Calculated properties

[r²SCAN] BaPd2S4 [P21/m], T/K = 600: κ_L ∥ a (within one 100 nm grain) = 1.1 W/(m K), intragranular κ_lat along the b axis (grain size 100 nm) = 1.6 W/(m K), κ_L along c in a single 100 nm grain = 0.82 W/(m K)
[r2SCAN+rVV10] rock-salt thorium monoselenide: shortest Th–Se distance = 2.96 angstrom
[r²SCAN] chalcopyrite silver thiogallate [I-42d] (remark: signs depend on the cell's orientation): e14 component of the piezoelectric stress tensor = 0.32 C/m², e36 component of the piezoelectric stress tensor = 0.12 C/m²
[r2SCAN + spin-orbit coupling] BaSrGa4O8 [Imm2], p-type carriers (remark: The holes are so heavy that they may hop rather than move in bands, which the calculation assumes): maximum PF/τ at room temperature = 11 ×10¹⁰ W/(m K² s), maximum PF/τ at 600 K = 12 ×10¹⁰ W/(m K² s), maximum PF/τ at 900 K = 12 ×10¹⁰ W/(m K² s)